B3LYP-D4/C-PCM run on intermediate in the aqueous cleavage of the Zn-O bond of Zn(OH)(H2O)2-OGa(OH)2(H2O) (a cluster model of an oxide of In, Ga, Zn or Sn, such as IGZO or ITO) by HF, 3 further explicit waters, etchant at 1 mol/L, a path on which the metal first binds the new group; at this point: with the bond whole and a new group other than water on the metal finished: Zn–O distance to the leaving group = 1.982 Å, Zn-F bond length (entering group) = 1.901 Å, ∠(new ligand–central atom–leaving group) = 115 °
r2SCAN run on Si at the Σ = 9 (221)[1-10] symmetric tilt grain boundary in fcc Ir, interstitial, 1.13 solute atoms/nm² finished: smallest distance between an silicon atom and any iridium atom = 2.24 Å, Bader charge of the Si solute = 1.92 e, change in grain boundary normal expansion with respect to the clean boundary = 0.12 Å
LAK on r2SCAN geometries run on amorphous Ga-Zn oxide (Ga:Zn = 1:2), O atom (bonded to 2 Ga and 2 Zn; to 2 Ga and 1 Zn without the defect; 3.15 Å from the defect) at an O vacancy (charge 0; the missing O was bonded to 2 Ga and 1 Zn; nearest metals Ga at 1.6 Å, Ga at 1.6 Å, Zn at 2.9 Å, Zn at 3.4 Å and Zn at 3.4 Å) (remark: such values missed their lab check; a learned potential made the glass; includes a lasting rearrangement of the glass) finished: C_Q(¹⁷O) = -2.99 MHz
r2SCAN-D4/SMD//B3LYP-D4 run on Si–O bond scission in aqueous Si(OH)3-OSiF3, a molecular model of SiO2, by H2O with the aid of H3PO4, associative attack at 1 molar etchant, with 3 more water molecules included explicitly (remark: this method missed its lab check; in ωB97M-V/SMD it lies below a neighboring minimum, so is no barrier from that side) finished: ΔG of TS2 vs. separated reactants (H transfer, 25 °C) = 42.5 kJ mol⁻¹
r2SCAN+rVV10 run on a free-standing (111) film of 5 cation layers cut from non-polar orthorhombic (Pbcn) HfO2, indexed on a 4.9 × 5.7 × 5.2 Å cell, with 2 × (O replaced by NH) on each face per 48 Å² cell (remark: not checked against measurements; it may have no barrier to the lower form; only metastable) finished: mean bond length of N bound to 4 cations (inside the film) = 2.16 Å, mean Bader charge of N bound to 4 cations (inside the film) = -1.74 e
r2SCAN run on amorphous InGaZnO4 of low density (4.75 g/cm³), O atom (bonded to 2 In, 1 Ga and 1 Zn; 2.74 Å from the defect) at an O vacancy holding two H (charge 0; as two H on metals; the missing O was bonded to 2 In, 1 Ga and 1 Zn; nearest metals In at 2.0 Å, Ga at 2.3 Å, In at 2.5 Å, Zn at 2.5 Å and Zn at 3.4 Å) (remark: not checked against measurements; a learned potential made the glass; with the core hole its sign may differ) finished: initial-state contribution to the O 1s binding energy shift from the average over O atoms in the defect-free film = 0.48 eV, initial-state ΔBE(O 1s) vs. the same atom without the defect = -0.01 eV
a collision-limit estimate on PBE0-D3(BJ) run on gas-phase reaction SiMe3(OEt) → SiMe2(OEt) + Me (remark: not checked against measurements) finished: log10(k∞,max/s⁻¹) at 200 °C = -22.5, log10(k∞,max/s⁻¹) at 300 °C = -15.3, log10(k∞,max/s⁻¹) at 400 °C = -10.3
HSE06 (partly with r2SCAN force constants) + T-matrix and Boltzmann transport run on 4H-SiC in P63mc, As on Si's site, 4H polytype, quasi-cubic (k) Si site, charge +1, no free-carrier scattering, 1e20 defects/cm³ (remark: the same calculation in r2SCAN missed its lab check on dopants that give free carriers) finished: average defect scattering rate of 2 THz phonons from mass contrast alone = 0.23 ns⁻¹, average defect scattering rate of 3 THz phonons from mass contrast alone = 1.4 ns⁻¹, average defect scattering rate of 4 THz phonons from mass contrast alone = 6.4 ns⁻¹, average defect scattering rate of 6 THz phonons from mass contrast alone = 120 ns⁻¹, average defect scattering rate of 8 THz phonons from mass contrast alone = 120 ns⁻¹, average defect scattering rate of 12 THz phonons from mass contrast alone = 55 ns⁻¹
r2SCAN+rVV10 run on amorphous SiO2 surface with an OH density of 4.1 nm⁻², reaction O-H* + RuO4 → O-RuO3(OH)* at a full inhibitor layer of trimethoxy(propyl)silane (bound by Si(nPr)(OMe)3 + H* → SiC5H13O2* + CH4O; 2.8 per nm²), 1.45 nm² surface unit cell (remark: not checked against measurements; one patch of a glass that a learned potential made; the slab has a lower form) finished: reaction energy to the adsorbed products, relative to the separated reactants = 1.23 eV
PBEsol run on Ag3Sb in Pmmn, r2SCAN structure, axes a < c < b finished: ρ₀λ product along a (constant mean free path approximation) = 20.0 ×10⁻¹⁶ Ω m², b-axis ρ₀λ figure of merit in the constant-mean-free-path approximation = 21.1 ×10⁻¹⁶ Ω m², ρλ along the c axis at constant λ = 27.6 ×10⁻¹⁶ Ω m², constant-mean-free-path ρλ (harmonic mean over the three principal axes) = 22.5 ×10⁻¹⁶ Ω m²
r2SCAN run on amorphous indium gallium zinc oxide with an atomic ratio of In:Ga:Zn = 2:2:1, O atom (bonded to 2 In and 1 Ga; to 1 In and 2 Ga without the defect; 1.82 Å from the defect) at interstitial H (charge -1; as a hydroxyl; nearest metals Zn at 2.6 Å, In at 2.7 Å, In at 2.8 Å, In at 3.0 Å and Ga at 3.2 Å) (remark: such values missed their lab check; a learned potential made the glass; metals trap two of the electrons, and in HSE06 such forms are almost never as stable as charge +1; includes a lasting rearrangement of the glass) finished: C_Q(¹⁷O) = -1.96 MHz, EFG asymmetry parameter η = 0.56
PBE0-D3(BJ)/SMD//B3LYP-D4 with 12 explicit outer waters run on aqueous speciation reaction [MoF(OH)3(H2O)2] + HF = [MoF2(OH)2(H2O)2] + H2O (remark: not checked against measurements, and ωB97M-V/SMD's mean absolute error on binding constants is 1.8 log units) finished: log10(Keq) at T = 25 °C = 3.5
ωB97M-V/SMD//B3LYP-D4 run on the aqueous oxidation of the Si-C bond of SiF3-CH3 (a cluster model of a low-k organosilicate) by HO2⁻, 3 further explicit waters, etchant at 1 mol/L, multistep oxidation (remark: this method missed its lab check; the change with temperature is unreliable; B3LYP-D4 and ωB97M-V disagree, so the saddle may be misplaced; probably too high, as this functional overestimates saddles with a long O-O bond) finished: free energy of activation ΔG_act (80 °C, max. rise from reactants or any prior minimum, even off-path) = 133.2 kJ mol⁻¹, log10 of the pseudo-first-order Eyring rate constant per bond in s⁻¹ at 80 °C and 1 mol/L etchant = -6.8
rev-vdW-DF2 run on cyclo-C(CCH)CCHCHCH adsorbed on the Ni/Si-terminated NiSi(111) surface finished: net QTAIM charge on the adsorbate = -2.68 e, work function change upon adsorption at one adsorbate per 1.16 nm² = -0.28 eV, wavenumber of the stiffest harmonic adsorbate mode = 3137 cm-1
r2SCAN+rVV10 run on Ca/O co-substituted B1-AlN (Ca on 8.33% of cation sites, O on 8.33% of anion sites), 0 GPa, Al44Ca4N44O4 quasirandom supercell, single configuration finished: O effective coordination number = 4.7, mean bond length around O = 2.034 Å
RPBE run on elemental silicon in #227, constant hydrostatic P = 8 GPa, tension ∥ [111], other σij relaxed, σ and ε referenced to the state under P alone finished: true tensile stress at 15% strain = 24.2 GPa, true tensile stress at 17.5% strain = 25.7 GPa, true tensile stress at 20% strain = 26.3 GPa, true tensile stress at 22.5% strain = 26.4 GPa, true tensile stress at 25% strain = 25.9 GPa, true tensile stress at 27.5% strain = 24.9 GPa